{"formula": "freestanding polar orthorhombic (Pmn2_1) HfO2 (101) slab with 6 cation layers", "case": "indexed on a 3.4 × 5.1 × 3.8 Å cell, 1×2 cell, with 1 × (O²⁻ added on the positive face and O²⁻ taken off on the negative face) per 52 Å² cell", "xc": "PBEsol on r²SCAN+rVV10 geometries", "remark": "not checked against measurements", "energy of the crystal that it was cut from relative to the bulk monoclinic (P21/c) phase [meV per cation]": 115.1}